{"formula": "olivine-type Mg₂GeSe₄", "case": "interstitial Ge (Geᵢ)", "xc": "HSE06", "remark": "further charges may be stable", "transition level (2+/4+) above Ev [eV]": 0.21, "transition level (2+/4+) below Ec [eV]": 2.21, "transition level (0/2+) above Ev [eV]": 1.56, "transition level (0/2+) below Ec [eV]": 0.86, "acceptor level (-/0) above Ev [eV]": 1.99, "acceptor level (-/0) below Ec [eV]": 0.44}
{"formula": "Ca₄MgSi₂N₆", "sg": "Fddd", "case": "Si vacancy (V_Si)", "xc": "r2SCAN with HSE06 band edges", "photoluminescence linewidth at 300 K for recombination of a valence-band hole with the defect in charge state -1 [eV]": 0.67}
{"formula": "WMo", "sg": "Cmmm", "case": "(001) surface, ending in Mo over W", "xc": "r2SCAN", "E_vac − EF [eV]": 4.54}
{"formula": "ZB GaAs", "case": "Cu–In complex (Cu_Ga–In_Ga)", "xc": "HSE06", "pairing energy for p-type limit, EF = Ev (energy cost of separating the pair) [eV]": 0.04, "pairing energy for EF = Ev + Eg/2 (energy cost of separating the pair) [eV]": 0.01, "pairing energy for n-type limit, EF = Ec (energy cost of separating the pair) [eV]": 0.01, "pairing energy for neutral pair from neutral constituents (energy cost of separating the pair) [eV]": 0.04}